Formula	Case	Functional	Remark	Result
In-Ga-Zn oxide (amorphous, 3:1:1 metal atomic ratio)	O atom (bonded to 3 In and 1 Ga; 3.96 Å from the defect) at an O vacancy holding one H (charge -1; as H on metal; the missing O was bonded to 2 In and 2 Zn; nearest metals Zn at 1.9 Å, In at 2.2 Å, In at 2.3 Å, Zn at 2.3 Å and Zn at 3.0 Å)	LAK on r2SCAN geometries	such values missed their lab check; a learned potential made the glass; it may ionize in a larger cell; metals trap two of the electrons, and in HSE06 such forms are almost never as stable as charge +1	quadrupole coupling C_Q of ¹⁷O 3.06 MHz
amorphous gallium-zinc oxide (1:1 Ga:Zn)	O atom (neighbours Ga at 1.88 Å (which has 4 O), Zn at 2.01 Å (4 O), Zn at 2.04 Å (4 O), Zn at 2.07 Å (4 O); 3.14 Å from the defect) at an O vacancy (charge +2; the missing O was bonded to 2 Ga and 1 Zn; nearest metals Ga at 3.0 Å, Zn at 3.0 Å, Ga at 3.0 Å, Ga at 3.0 Å and Ga at 3.7 Å)	LAK on r2SCAN geometries	such values missed their lab check; a learned potential made the glass; includes a lasting rearrangement of the glass	quadrupole coupling C_Q of ¹⁷O 2.66 MHz; field-gradient asymmetry η 0.88
In-Ga-Zn oxide (amorphous, 2:1:3 metal atomic ratio)	O atom (bonded to 2 In and 2 Zn; 3.08 Å from the defect) at an O vacancy holding one H (charge -1; as H on metal; the missing O was bonded to 3 In and 1 Zn; nearest metals In at 2.0 Å, In at 2.1 Å, Zn at 2.4 Å, Zn at 3.2 Å and Zn at 3.2 Å)	LAK on r2SCAN geometries	such values missed their lab check; a learned potential made the glass; it may ionize in a larger cell; metals trap two of the electrons, and in HSE06 such forms are almost never as stable as charge +1; includes a lasting rearrangement of the glass; the sign means little, as η is near 1	quadrupole coupling C_Q of ¹⁷O 2.87 MHz
amorphous indium-gallium oxide (1:2 In:Ga)	O atom (bonded to 2 In and 1 Ga; 2.94 Å from the defect) at interstitial H (charge -1; as a hydroxyl; nearest metals Ga at 2.4 Å, Ga at 2.5 Å, Ga at 2.6 Å, Ga at 2.6 Å and In at 2.8 Å)	HSE06 on r2SCAN geometries	such values missed their lab check; a learned potential made the glass; metals trap two of the electrons, and in HSE06 such forms are almost never as stable as charge +1; includes a lasting rearrangement of the glass	quadrupole coupling C_Q of ¹⁷O 6.61 MHz
amorphous indium-zinc oxide (5:1 In:Zn)	O atom (bonded to 1 In and 3 Zn; 2.61 Å from the defect) at an O vacancy holding one H (charge -1; as H on metal; the missing O was bonded to 3 In; nearest metals In at 1.9 Å, In at 2.0 Å, In at 3.4 Å, In at 3.5 Å and Zn at 3.5 Å)	LAK on r2SCAN geometries	such values missed their lab check; a learned potential made the glass; it may ionize in a larger cell; metals trap two of the electrons, and in HSE06 such forms are almost never as stable as charge +1	quadrupole coupling C_Q of ¹⁷O -2.48 MHz
In-Ga-Zn oxide (amorphous, 1:4:1 metal atomic ratio)	O atom (bonded to 2 Ga and 1 Zn; 3.02 Å from the defect) at an O vacancy holding one H (charge +1; as H on metal; the missing O was bonded to 1 In and 2 Ga; nearest metals Ga at 2.1 Å, In at 2.5 Å, Ga at 2.6 Å, Ga at 3.2 Å and Ga at 3.4 Å)	r²SCAN	such values missed their lab check; a learned potential made the glass	quadrupole coupling C_Q of ¹⁷O 4.71 MHz; field-gradient asymmetry η 0.62
In-Ga-Zn oxide (amorphous, 5:1:6 metal atomic ratio)	O atom (bonded to 1 In and 3 Zn; 3.40 Å from the defect) at an O vacancy holding two H (charge +2; as one H on metal and a hydroxyl; the missing O was bonded to 1 In and 2 Zn; nearest metals Zn at 1.9 Å, Zn at 2.0 Å, In at 2.2 Å, Zn at 2.7 Å and Zn at 3.1 Å)	HSE06 on r2SCAN geometries	such values missed their lab check; a learned potential made the glass	quadrupole coupling C_Q of ¹⁷O 2.20 MHz
amorphous indium-gallium oxide (1:5 In:Ga)	O atom (bonded to 2 In and 1 Ga; 2.69 Å from the defect) at an O vacancy (charge +2; the missing O was bonded to 1 In and 2 Ga; nearest metals Ga at 2.1 Å, In at 2.3 Å, Ga at 3.1 Å, Ga at 3.5 Å and In at 3.6 Å)	HSE06 on r2SCAN geometries	such values missed their lab check; a learned potential made the glass	quadrupole coupling C_Q of ¹⁷O -5.66 MHz